Calculated properties

tetragonal CIrPU in No. 129 by r²SCAN -> atomic volume 15.4 Å³ per atom
LiFe2Pd4Cu in R-3m by r²SCAN -> atomic volume 13.5 Å³ per atom
hexagonal AuCs5P2 in No. 194 by r2SCAN+rVV10 -> ρ_calc 4.87 g cm⁻³, cohesive energy of the solid 2.34 eV/atom
monoclinic (C4H6O2)(Br2) in No. 14 by r2SCAN+D4 -> ρ_calc 2.00 g cm⁻³, formation energy ΔEcp relative to the most competing phases 281 meV atom⁻¹
tetragonal AsBe2CuS in No. 129 by r2SCAN+rVV10 -> ρ_calc 4.23 g cm⁻³, formation energy ΔEcp relative to the most competing phases 195 meV atom⁻¹, cohesive energy of the solid 4.00 eV/atom
HfO in P-62m by r²SCAN -> ρ_calc 12.98 g cm⁻³, cohesive energy of the solid 7.39 eV/atom, total DOS at the Fermi energy 0.009 per eV per atom
tetragonal Cu2I4Mn in No. 121 by r2SCAN+U+rVV10 -> net spin moment 0.00 μ_B/atom
rhombohedral BiMg3PtRh3 in No. 166 by r²SCAN -> net spin moment 0.00 μ_B/atom
KZnP in P63/mmc by r²SCAN -> net spin moment 0.00 μ_B/atom
NaAuTe2 in P4/mbm by r2SCAN+rVV10 -> ρ_calc 6.70 g cm⁻³, formation energy ΔEcp relative to the most competing phases 47 meV atom⁻¹, cohesive energy of the solid 2.91 eV/atom
hexagonal Ga5HgY3 in No. 189, no spin by r²SCAN -> shear modulus 50 GPa, elastic modulus 123 GPa
triclinic GaKSe6Sn2 in No. 1 by r2SCAN+rVV10 -> ΔHf -0.69 eV/atom